Simulation summary

According to Stillinger-Weber (force field), HgZn<sub>3</sub>Se<sub>2</sub>Te<sub>2</sub> [R3m] has a lowest optical phonon at the zone centre (negative if imaginary) of 37.40 cm⁻¹.
According to mBEEF, HfZr2TiN4 [Pmm2] (remark: doubtful: it includes the strain energy of another functional's geometry) has a formation energy of -1.8 eV per atom.
According to r²SCAN, ZnSbP [P1] has a highest zone-centre vibration of the computed cell of 418.9 cm⁻¹.
At the DFT-LDA level, TaMo<sub>5</sub>Pt<sub>2</sub> [P-4m2] shows a density of states within about 0.2 eV of the Fermi level of 1.084 states/eV per atom.
At the GGA-PBEsol level, BaAgAuSe<sub>2</sub> [Cmme] shows a volume of 24 Å³ per atom.
According to GGA-PBEsol, Co<sub>2</sub>HfSi<sub>2</sub> [I4/mmm] (+2% biaxial strain in the (110) plane) has a lowest optical phonon at the zone centre (negative if imaginary) of 125.0 cm⁻¹.
According to Stillinger-Weber (force field), Hg3ZnSeTe3 [Pmm2] has a lowest optical phonon at the zone centre (negative if imaginary) of 39.79 cm⁻¹.
According to r²SCAN, CsRb<sub>3</sub>H<sub>4</sub>Se<sub>4</sub> [P1] (-1% uniaxial strain along [100]) has a lattice constant a of 7.179 Å, a lattice constant b of 7.260 Å, a density of 3.217 g/cm³, a mean distance to the nearest neighbour of 2.031 Å, a longest distance from Rb to its first shell of neighbours of 3.881 Å and a mean transverse strain of 0.129 %.
At the SevenNet-0+D3(BJ) (machine-learned potential) level, LiNa<sub>2</sub>BiCl<sub>6</sub> [R3] shows a lowest optical phonon at the zone centre (negative if imaginary) of 66.55 cm⁻¹.
According to revTPSS, Ba<sub>3</sub>AlO [Pm-3m] (on the lattice of Ba3InO) has a density of states within about 0.2 eV of the Fermi level of 1.013 states/eV per atom.
According to PET-OMat-S (machine-learned potential), La<sub>6</sub>TeS<sub>12</sub> [R-3] has a shear modulus (Hill average) of 15.05 GPa, a Young's modulus (Hill average) of 41.30 GPa, an elastic constant C11 of 80.07 GPa, an elastic constant C12 of 46.87 GPa, an elastic constant C13 of 40.91 GPa and an elastic constant C33 of 69.85 GPa.
According to PET-OMAD-S (machine-learned potential), GaAl<sub>3</sub>SbAs<sub>3</sub> [P3m1] (remark: without LO-TO splitting) has a highest zone-center phonon of 353 cm⁻¹.
According to DFT-LDA, RhNiSb [P4/nmm] (remark: doubtful: it includes the strain energy of another functional's geometry) has a formation energy of -0.2 eV per atom.
At the r²SCAN level, VRh [P2/m] shows a formation energy of -0.4 eV per atom.
According to PET-MAD-S 1.6 (machine-learned potential), ZrZnGa<sub>2</sub> [P4/mmm] (at 1.5 GPa) has a lowest optical phonon at the zone centre (negative if imaginary) of 110.6 cm⁻¹.
At the BLYP level, MgWS<sub>4</sub> [P2/c] (-1.5% biaxial strain in the (100) plane) shows a theoretical band gap of 0.0 eV.
According to PBE0, Si<sub>5</sub>C<sub>3</sub> [I-42m] has a theoretical band gap of 1.6 eV.
According to PET-OMat-S (machine-learned potential), GaAl<sub>2</sub>N<sub>2</sub>P [Cm] (+1.2% biaxial strain in the (100) plane) has a mean lattice thermal conductivity at 300 K of 33.76 W/(m K) and a mean lattice thermal conductivity at 300 K with a single isotope of each element of 34.65 W/(m K).
According to vdW-DF3-opt2, VRhZn [P4/nmm] has a volume of 13 Å³ per atom.
According to r2SCAN+rVV10, AgCuCdGeS<sub>4</sub> [I-4] has an electron effective mass of 0.13 electron masses.
According to GGA-PBEsol, Ca2SnO4 [Pbam] (+3% biaxial strain in the (001) plane) has a theoretical band gap of 2.8 eV. In experiments on unstrained Ca2SnO4 (Pbam), the band gap is 5.05 eV.
According to B3LYP, MgZnSeS [P1] (+2.4% biaxial strain in the (001) plane) has a theoretical band gap of 3.2 eV.
According to DFT-LDA, Ti2BC [Amm2] has a volume of 9 Å³ per atom.
According to GGA-PBEsol, Ti2PdNiZn2In2 [P-4m2] (on the lattice of Zr2PdNiZn2In2) has a lowest optical phonon at the zone centre (negative if imaginary) of -32.17 cm⁻¹.
At the PET-OMat-S (machine-learned potential) level, VCoSi [F-43m] (+0.8% biaxial strain in the (001) plane) shows a lowest optical phonon at the zone centre (negative if imaginary) of 287.3 cm⁻¹, a mean lattice thermal conductivity at 300 K of 42.95 W/(m K), a lattice thermal conductivity across the c axis at 300 K of 42.56 W/(m K), a lattice thermal conductivity along the c axis at 300 K of 43.73 W/(m K) and a mean lattice thermal conductivity at 300 K with a single isotope of each element of 43.43 W/(m K).
According to GGA-PBEsol, LaZrB<sub>4</sub> [P6/mmm] has a volume of 12 Å³ per atom.
At the GGA-PBEsol level, ScAgCd<sub>2</sub> [Fm-3m] (+1.6% biaxial strain in the (111) plane) shows a volume of 20 Å³ per atom.
At the vdW-DF3-opt2 level, L12 titanium trialuminide [Pm-3m] shows a theoretical band gap of 0.0 eV. As measured, TiAl3 (phase not stated) has a band gap of 0 eV (metallic, no gap).
At the WC level, D022 TaPd3 [I4/mmm] (+3% biaxial strain in the (001) plane, other dimensions held) shows a density of states within about 0.2 eV of the Fermi level of 0.399 states/eV per atom, a mean Fermi velocity of 4.931 10⁵ m/s, an energy relative to the unstrained cell of 40.55 meV/atom and a mean in-plane stress, positive in tension of 13.34 GPa.
At the evGW@r2SCAN level, Ba<sub>2</sub>HfO<sub>4</sub> [I4/mmm] shows a theoretical band gap of 5.2 eV.
According to r²SCAN, Y<sub>3</sub>ZnAl<sub>2</sub> [P4/mmm] has a volume of 23 Å³ per atom.
At the GGA-PBEsol level, Rb2NaAgTiS4 [C222] (on the lattice of Rb2NaAgTiSe4) shows a theoretical band gap of 1.8 eV.